Computed values

| formula | space group | theory | remark | mean Fermi velocity [10⁵ m/s] |
|---|---|---|---|---|
| TiCoPtAl | I-4m2 | SCAN | - | 2.957 |
| La3Al | Pm-3m | HSE | doubtful | 3.522 |
| MgLa | P4/nmm | revTPSS | doubtful | 3.709 |
| MgRhY2 | P4/mmm | HSE | doubtful | 3.383 |